{"formula": "hexagonal Ti4SiN3", "sg": "P63/mmc", "xc": "r2SCAN meta-GGA", "Ti-projected mean phonon frequency [cm⁻¹]": 268, "Si-projected mean phonon frequency [cm⁻¹]": 238, "N-projected mean phonon frequency [cm⁻¹]": 539}
{"formula": "rhombohedral V2Ca2BaO8", "sg": "R-3", "xc": "r2SCAN meta-GGA", "Ba-projected mean phonon frequency [cm⁻¹]": 100, "Ca-projected mean phonon frequency [cm⁻¹]": 195, "V-projected mean phonon frequency [cm⁻¹]": 421, "O-projected mean phonon frequency [cm⁻¹]": 422}
{"formula": "orthorhombic SnHfS3", "sg": "Pnma", "xc": "r2SCAN+rVV10", "Hf-projected mean phonon frequency [cm⁻¹]": 109, "Sn-projected mean phonon frequency [cm⁻¹]": 90, "S-projected mean phonon frequency [cm⁻¹]": 248}
{"formula": "tetragonal CdAg2I4", "sg": "I-42m", "xc": "r2SCAN+rVV10", "Ag-projected mean phonon frequency [cm⁻¹]": 69, "Cd-projected mean phonon frequency [cm⁻¹]": 94, "I-projected mean phonon frequency [cm⁻¹]": 82}
{"formula": "β-SnLi2O3", "xc": "r2SCAN meta-GGA", "Li-projected mean phonon frequency [cm⁻¹]": 301, "Sn-projected mean phonon frequency [cm⁻¹]": 215, "O-projected mean phonon frequency [cm⁻¹]": 425}
{"formula": "orthorhombic CuCaO2", "sg": "Cmmm", "xc": "r2SCAN meta-GGA", "Ca-projected mean phonon frequency [cm⁻¹]": 210, "Cu-projected mean phonon frequency [cm⁻¹]": 221, "O-projected mean phonon frequency [cm⁻¹]": 379}
{"formula": "monoclinic BaPtP2O8", "sg": "C2/m", "xc": "r2SCAN meta-GGA", "Ba-projected mean phonon frequency [cm⁻¹]": 89, "Pt-projected mean phonon frequency [cm⁻¹]": 203, "P-projected mean phonon frequency [cm⁻¹]": 633, "O-projected mean phonon frequency [cm⁻¹]": 521}
{"formula": "Sr3Mo2N6", "sg": "Imm2", "xc": "r2SCAN meta-GGA", "Sr-projected mean phonon frequency [cm⁻¹]": 135, "Mo-projected mean phonon frequency [cm⁻¹]": 268, "N-projected mean phonon frequency [cm⁻¹]": 471}
{"formula": "TmCuSi", "sg": "P63/mmc", "xc": "r2SCAN meta-GGA", "Tm-projected mean phonon frequency [cm⁻¹]": 98, "Cu-projected mean phonon frequency [cm⁻¹]": 155, "Si-projected mean phonon frequency [cm⁻¹]": 282}
{"formula": "BiPO4", "sg": "P21/m", "xc": "r2SCAN meta-GGA", "Bi-projected mean phonon frequency [cm⁻¹]": 100, "P-projected mean phonon frequency [cm⁻¹]": 633, "O-projected mean phonon frequency [cm⁻¹]": 480}
{"formula": "BaCo(SO4)2", "sg": "P-1", "xc": "r2SCAN+U", "Ba-projected mean phonon frequency [cm⁻¹]": 89, "Co-projected mean phonon frequency [cm⁻¹]": 200, "S-projected mean phonon frequency [cm⁻¹]": 687, "O-projected mean phonon frequency [cm⁻¹]": 506}
{"formula": "orthorhombic Ir2CaO6", "sg": "Pnma", "xc": "r2SCAN meta-GGA", "Ca-projected mean phonon frequency [cm⁻¹]": 219, "Ir-projected mean phonon frequency [cm⁻¹]": 187, "O-projected mean phonon frequency [cm⁻¹]": 441}